Relaxed structures from a DFT study of a Ga vacancy near the interface of SiO2 on the polar faces of GaN

They can include metastable forms and reference structures, such as a clean host or a free molecule. Learned potentials proposed many of the starting structures, and made any amorphous part.

A periodic cell (Ga157H12N150O146Si66, charge +3), relaxed in HSE06:
531
Lattice="11.0371 11.4701 0 -11.9201 11.4701 0 0.483 -0.349 25.1699" pbc="T T T"
N -9.15 8.856 0.44
N -3.013 7.219 0.51
N 2.311 8.859 0.461
N -3.442 18.648 0.511
N -6.877 11.132 0.612
N 4.56 11.108 0.61
N -2.089 4.202 0.706
N 0.123 6.497 0.726
N -6.057 8.026 0.69
N 5.408 8.017 0.689
N -2.524 15.657 0.711
N 5.81 16.37 0.745
N 2.793 17.212 0.712
N -0.303 17.953 0.716
N 3.239 5.758 0.75
N -0.767 9.575 0.831
N -5.671 16.371 0.773
N -1.169 21.024 0.81
N -1.141 1.227 0.913
N 1.028 3.496 0.862
N -3.755 10.367 0.855
N -10.017 11.946 0.851
N 1.443 11.942 0.85
N -1.607 12.67 0.904
N -4.722 13.415 0.91
N 6.762 13.439 0.901
N 0.575 14.947 0.85
N 7.741 10.342 0.969
N -7.804 14.211 0.98
N 3.671 14.199 0.965
Ga 4.071 9.343 1.231
Ga -7.386 9.364 1.212
Ga -1.644 19.196 1.246
Ga -3.462 5.454 1.255
Ga 1.879 7.075 1.273
Ga -1.224 7.749 1.252
Ga 7.204 8.474 1.271
Ga -4.273 8.562 1.319
Ga -10.407 10.096 1.303
Ga 1.026 10.101 1.31
Ga 6.282 11.632 1.268
Ga 3.256 12.37 1.343
Ga -3.894 16.887 1.281
Ga 1.455 18.541 1.257
Ga -2.49 2.46 1.429
Ga -0.349 4.76 1.361
Ga 5.007 6.22 1.405
Ga 9.556 10.916 1.422
Ga -5.156 11.599 1.385
Ga -8.186 12.37 1.351
Ga -2.939 13.909 1.439
Ga 2.323 15.48 1.426
Ga -0.787 16.218 1.363
Ga 4.56 17.694 1.363
Ga 0.598 1.732 1.492
Ga 2.78 4.019 1.452
Ga -2.021 10.903 1.489
Ga 0.116 13.187 1.491
Ga -6.036 14.67 1.538
Ga 5.428 14.69 1.523
N -1.224 7.782 3.247
N -7.376 9.331 3.218
N 1.467 18.525 3.245
N -1.65 19.255 3.224
N -0.328 4.735 3.325
N -3.416 5.505 3.253
N -6.489 6.268 3.308
N 1.904 7.057 3.265
N -4.284 8.545 3.277
N 7.213 8.509 3.259
N 4.117 9.316 3.27
N -10.439 10.083 3.273
N 1.027 10.075 3.283
N -5.166 11.604 3.348
N 6.296 11.612 3.329
N -8.235 12.379 3.338
N 3.229 12.372 3.333
N -0.771 16.203 3.323
N -3.857 16.966 3.256
N 0.598 1.697 3.421
N -2.523 2.447 3.391
N 2.783 4.009 3.39
N 5.011 6.315 3.38
Ga 7.662 10.324 3.41
N -2.058 10.852 3.416
N 9.459 10.861 3.409
N 0.137 13.157 3.416
N -2.969 13.914 3.392
N 5.424 14.672 3.442
N 2.324 15.458 3.364
N -6.05 14.683 3.454
Ga 0.119 6.536 3.903
Ga -2.971 7.273 3.93
Ga -6.058 8.061 3.913
Ga -9.111 8.819 3.913
Ga 2.341 8.822 3.929
Ga -0.74 9.547 3.939
Ga 4.525 11.095 3.93
Ga 2.78 17.25 3.939
Ga -0.308 17.995 3.901
Ga -1.144 20.992 3.909
Ga -1.173 1.2 3.987
Ga 1.013 3.5 3.989
Ga -2.101 4.262 3.954
Ga -5.161 5.018 3.964
Ga 3.23 5.8 3.967
Ga 5.478 8.098 3.957
Ga -3.842 10.324 3.963
Ga -6.928 11.09 3.954
Ga -9.993 11.857 3.955
Ga 1.452 11.855 3.952
Ga -1.637 12.646 4.019
Ga -4.728 13.38 4.008
Ga 6.752 13.392 3.972
Ga -7.828 14.164 4.008
Ga 3.632 14.166 3.988
Ga 0.556 14.952 3.99
Ga -2.543 15.714 3.968
Ga -5.587 16.481 3.994
Ga -3.369 18.712 3.981
N -1.193 1.174 5.948
N 1.008 3.487 5.925
N -2.111 4.239 5.91
N -5.169 5.015 5.916
N 3.265 5.809 5.921
N 0.128 6.523 5.882
N -2.973 7.275 5.897
N -6.047 8.052 5.89
N -9.103 8.82 5.882
N 2.337 8.826 5.899
N -0.741 9.551 5.897
N -3.85 10.322 5.921
N -6.937 11.094 5.922
N 4.486 11.101 5.912
N 1.419 11.848 5.913
N -10.026 11.852 5.918
N -4.756 13.387 5.947
N 6.734 13.385 5.922
N 3.629 14.17 5.948
N 0.554 14.93 5.925
N -2.549 15.689 5.919
N -5.612 16.49 5.946
N 2.8 17.231 5.889
N -0.281 17.991 5.878
N -3.339 18.689 5.853
N -1.129 21 5.874
N -1.646 12.623 5.968
N -7.844 14.176 5.962
N 5.558 8.171 6.14
Ga -0.335 4.74 6.531
Ga 1.893 7.035 6.524
Ga -1.216 7.79 6.538
Ga -2.077 10.814 6.54
Ga -2.989 13.914 6.528
Ga 8.496 13.939 6.538
Ga 5.385 14.745 6.548
Ga -0.781 16.204 6.511
Ga -3.843 17.026 6.547
Ga 1.479 18.503 6.493
Ga -1.685 19.222 6.496
Ga 0.646 1.712 6.562
Ga 2.767 4.014 6.561
Ga -3.425 5.519 6.589
Ga 5.016 6.243 6.647
Ga -6.495 6.285 6.567
Ga -4.29 8.548 6.565
Ga -7.347 9.314 6.568
Ga 3.996 9.378 6.639
Ga -10.39 10.063 6.569
Ga 0.976 10.086 6.584
Ga 9.784 10.895 6.612
Ga -5.168 11.599 6.563
Ga -8.258 12.37 6.554
Ga 3.12 12.409 6.558
Ga 0.122 13.151 6.562
Ga -6.056 14.69 6.559
Ga 2.292 15.481 6.552
Ga 6.024 11.832 6.661
N 6.565 8.885 6.793
N 6.738 8.765 8.037
N 1.906 7.036 8.449
N 9.414 10.792 8.448
N 1.491 18.518 8.425
N 0.584 1.653 8.51
N 2.692 3.991 8.5
N -0.354 4.702 8.472
N -1.231 7.791 8.492
N -4.293 8.55 8.53
N -7.362 9.312 8.543
N -2.064 10.8 8.49
N -5.173 11.599 8.52
N 6.261 11.645 8.514
N -8.295 12.363 8.505
N 3.169 12.379 8.503
N 0.146 13.137 8.52
N -3.018 13.901 8.46
N 8.458 13.92 8.454
N -6.09 14.689 8.508
N 5.382 14.706 8.489
N 2.26 15.483 8.494
N -0.796 16.182 8.467
N -3.916 16.958 8.544
N 4.539 17.742 8.53
N -1.665 19.268 8.476
N 0.553 21.552 8.546
N -3.46 5.503 8.55
N 4.946 6.215 8.578
N 4.035 9.335 8.575
N 0.98 10.096 8.559
Ga 0.129 6.51 9.009
Ga 7.635 10.388 9.041
Ga -1.667 12.624 9.012
Ga 9.81 12.67 9.019
Ga -0.249 17.966 8.989
Ga -2.12 4.23 9.13
Ga -6.945 11.126 9.127
Ga -4.774 13.399 9.132
Ga 6.707 13.472 9.15
Ga -7.885 14.185 9.068
Ga 3.585 14.208 9.069
Ga -2.548 15.635 9.118
Ga 1.894 20.261 9.145
Ga 0.953 3.449 9.196
Ga 3.155 5.736 9.209
Ga -2.984 7.282 9.2
Ga -6.027 8.026 9.207
Ga 5.284 7.968 9.197
Ga 2.247 8.786 9.183
Ga -0.767 9.537 9.219
Ga -3.823 10.333 9.164
Ga 4.467 11.141 9.173
Ga -10.021 11.858 9.235
Ga 1.428 11.869 9.248
Ga 0.52 14.922 9.188
Ga 5.809 16.466 9.246
Ga 2.772 17.24 9.178
Ga -1.163 20.978 9.238
Ga -5.674 16.418 9.274
Ga -3.187 18.51 9.278
N 0.203 6.508 10.87
N -1.702 12.645 10.884
N 9.759 12.631 10.876
N -7.954 14.219 10.948
N 3.532 14.224 10.946
N -0.242 17.987 10.853
N 7.699 10.325 10.969
N -2.143 4.194 11.06
N 3.194 5.75 11.124
N 2.345 8.789 11.117
N -3.753 10.361 11.107
N -6.963 11.144 11.106
N 4.502 11.146 11.119
N -4.813 13.418 11.076
N 6.665 13.422 11.071
N -2.582 15.67 11.058
N 2.77 17.232 11.099
N 1.916 20.268 11.088
N 0.864 3.407 11.208
N -2.988 7.262 11.171
N -6.01 8.047 11.22
N 5.461 8.047 11.165
N 0.436 14.894 11.208
N -3.423 18.721 11.151
N -1.153 20.941 11.25
N -0.708 9.478 11.257
N -10.012 11.867 11.276
N 1.472 11.875 11.292
N -5.724 16.409 11.268
N 5.758 16.417 11.251
Ga -7.362 9.335 11.481
Ga 4.092 9.336 11.489
Ga -0.399 4.833 11.613
Ga 9.509 10.889 11.646
Ga 6.34 11.617 11.646
Ga -0.832 16.307 11.598
Ga 0.407 1.55 11.712
Ga -1.153 7.583 11.681
Ga -1.961 10.903 11.68
Ga -5.135 11.619 11.698
Ga -8.187 12.508 11.743
Ga -0.034 13.036 11.722
Ga -3.014 13.867 11.656
Ga 8.461 13.885 11.668
Ga -6.223 14.563 11.741
Ga 5.255 14.59 11.739
Ga -1.564 19.052 11.722
Ga 2.686 3.97 11.803
Ga -3.477 5.447 11.774
Ga 1.859 6.984 11.812
Ga 7.242 8.611 11.822
Ga 3.28 12.531 11.771
Ga 2.256 15.467 11.79
Ga -3.928 16.877 11.792
Ga 1.442 18.466 11.779
Ga -4.223 8.616 11.886
Ga 1.064 10.036 11.948
Ga 0.65 21.503 11.933
Ga 4.885 6.241 11.966
Ga 4.457 17.737 11.966
O -0.882 6.039 13.046
O -1.331 17.545 13.038
O 10.508 11.794 13.143
O -0.958 11.823 13.168
O -7.057 13.519 13.207
O 4.422 13.512 13.203
H 2.687 3.891 13.328
H 1.631 6.929 13.322
H 2.278 15.382 13.317
H 1.185 18.405 13.286
O -5.284 11.304 13.433
O 6.254 11.296 13.378
O 8.5 13.446 13.415
O -2.98 13.471 13.416
O -3.308 5.284 13.556
O 7.454 8.959 13.59
O -3.746 16.795 13.568
O -4.083 8.945 13.669
O -10.011 9.768 13.668
O 1.473 9.78 13.679
O 4.795 6.429 13.771
O 4.334 17.861 13.78
Si -1.893 5.566 14.248
Si -2.1 12.41 14.245
Si 9.392 12.394 14.239
Si -2.326 17.061 14.257
Si -4.409 10.361 14.394
Si 7.1 10.354 14.361
O -2.976 11.122 14.705
O 8.52 11.108 14.716
Si -6.973 13.89 14.819
Si 4.51 13.885 14.818
O -1.337 4.231 14.937
O 3.134 8.065 14.917
O -5.872 15.1 14.88
O 5.607 15.095 14.874
O -1.757 15.727 14.929
O 2.676 19.521 14.918
Si -9.104 9.484 14.961
Si 2.38 9.492 14.966
O -7.924 10.608 14.965
O 3.561 10.617 14.961
Si 3.925 6.673 15.121
Si 3.473 18.13 15.124
O 2.833 5.468 15.283
O -1.868 6.809 15.277
O -8.422 14.375 15.334
O 3.061 14.361 15.341
O 2.378 16.927 15.302
O -2.303 18.299 15.289
O -0.874 1.674 15.435
O -1.348 13.159 15.454
O 6.117 10.223 15.647
O 0.978 3.507 15.673
O -5.367 10.246 15.704
O 5.002 12.645 15.711
O -6.504 12.655 15.729
O 0.537 14.959 15.673
Si -0.584 3.2 15.923
Si 2.488 4.023 15.926
Si -1.029 14.68 15.927
Si 2.045 15.478 15.935
O -4.115 5.83 16.028
Si -6.74 11.067 15.979
Si 4.758 11.06 15.966
O -4.544 17.296 16.035
Si -5.15 15.774 16.173
Si 6.326 15.776 16.167
O 1.537 9.58 16.321
O 1.074 21.053 16.307
Si -2.968 6.931 16.445
O -6.704 6.77 16.53
O 4.785 6.772 16.527
Si -3.406 18.403 16.458
O -3.287 8.509 16.663
O 8.181 8.508 16.674
O -4.023 14.757 16.705
O 7.453 14.759 16.701
O -0.977 9.852 16.857
O -1.435 21.328 16.863
O -6.304 15.908 17.302
O 5.168 15.904 17.294
O -1.138 3.335 17.451
O 2.612 4.14 17.505
Si -2.453 9.636 17.495
Si 0.489 9.585 17.523
Si 9.014 9.637 17.507
O -7.235 10.799 17.49
O 4.286 10.792 17.484
O -1.58 14.833 17.454
O 2.162 15.586 17.516
Si 0.037 21.056 17.517
O -3.361 10.96 17.68
O 8.092 10.952 17.692
Si 5.266 5.929 17.854
O -2.372 6.452 17.866
Si 4.82 17.395 17.852
O -2.805 17.925 17.876
Si -2.663 3.194 18.04
Si -3.103 14.666 18.045
O 0.539 8.16 18.31
O 0.085 19.626 18.294
O -10.597 10.786 18.545
O 0.894 10.788 18.545
O -4.883 6.41 18.681
O 6.601 6.42 18.68
O -3.336 13.279 18.814
O 8.135 13.279 18.813
Si 2.746 4.865 18.921
O 4.06 5.821 18.914
Si 2.298 16.33 18.924
O 3.612 17.283 18.91
O -2.09 9.194 19.016
O 9.383 9.2 19.029
Si -7.03 11.282 19.022
Si 4.447 11.282 19.021
Si -3.902 11.779 18.986
Si 7.568 11.783 18.999
O -3.123 4.347 19.088
Si -3.35 5.954 19.06
O -5.49 11.735 19.142
O -3.569 15.82 19.093
Si -3.791 17.426 19.065
O 1.46 5.795 19.226
O 5.983 11.742 19.172
O 1.01 17.261 19.223
O -7.92 12.613 19.287
O 3.549 12.61 19.273
Si 0.992 7.294 19.605
Si 0.547 18.766 19.591
O 2.912 3.642 19.94
O -7.439 10.036 20.001
O 4.029 10.037 20
O 2.472 15.113 19.952
Si -10.723 11.323 20.073
Si 0.751 11.326 20.072
O 1.825 19.511 20.236
O 1.654 1.39 20.291
O 2.265 8.038 20.266
O -3.321 11.081 20.334
O 8.162 11.094 20.348
O 1.207 12.863 20.287
Si -8.787 13.559 20.283
Si 2.687 13.556 20.278
Si -2.045 10.1 20.363
Si 9.433 10.109 20.374
O -2.882 6.607 20.453
O -0.778 11.087 20.512
O 10.707 11.086 20.529
O -3.328 18.086 20.456
O -0.698 18.63 20.645
O -0.252 7.138 20.653
Si -8.598 9.366 20.926
Si 2.874 9.374 20.937
O -9.781 10.457 21.053
O 1.692 10.465 21.06
Si -1.717 7.361 21.286
Si -2.162 18.844 21.283
O -2.019 8.942 21.476
O -2.478 20.424 21.494
O 3.52 13.648 21.662
O -7.956 13.671 21.666
O -6.557 11.533 22.346
O 4.958 11.531 22.324
O -8.218 8.921 22.452
O 3.262 8.954 22.473
O -1.821 6.758 22.818
Si -7.08 12.97 22.803
Si 4.4 12.953 22.798
O -2.265 18.239 22.811
O 5.756 8.944 23.396
O -5.746 8.973 23.425
O 4.943 4.512 23.527
O 1.159 7.634 23.52
O 4.5 15.975 23.483
O 0.705 19.123 23.531
O -1.705 2.232 23.639
O -3.106 4.421 23.646
O -0.406 4.591 23.551
O 2.34 5.02 23.616
O -5.874 13.738 23.58
O -2.137 13.721 23.623
O 5.591 13.725 23.592
O -0.853 16.082 23.552
O 1.906 16.512 23.56
O 1.131 1.172 23.739
O -4.498 6.571 23.659
O 6.969 6.559 23.657
O 0.685 12.655 23.743
O -3.539 15.934 23.682
O 4.257 6.93 23.823
O -3.161 8.645 23.845
Si 2.311 8.698 23.778
Ga -5.863 10.715 23.775
O -1.562 10.657 23.845
Ga 5.561 10.671 23.76
O -4.122 11.238 23.831
O 3.839 18.399 23.815
Si 1.886 20.166 23.77
Ga 0.777 5.895 23.927
Si -2.945 7.061 23.935
O 8.314 8.611 23.932
O -9.791 10.198 23.887
O 1.648 10.187 23.898
O 9.886 10.658 23.916
O 3.275 12.469 23.943
Ga 0.348 17.37 23.918
Si -3.387 18.475 23.938
Si -1.68 3.778 24.048
O 7.303 11.19 23.99
O -8.21 12.527 23.957
Ga -5.304 15.49 23.974
Ga 6.168 15.493 23.95
Ga -0.61 0.908 24.091
Si 3.787 5.393 24.117
Si 5.731 7.549 24.081
Si -5.732 7.569 24.088
Ga -1.066 12.373 24.09
Si -2.112 15.254 24.058
Si 3.352 16.865 24.08
Si 8.44 10.141 24.326
Si -3.028 10.176 24.254
Si 1.874 11.742 24.255
Si -9.582 11.75 24.256
H 1.534 3.105 25.01
H -0.341 9.351 24.987
H 7.218 13.093 25.046
H 1.064 14.545 24.998
H -0.717 20.774 24.962
H -4.272 13.032 25.055
H -7.241 13.883 25.135
H 4.246 13.869 25.12
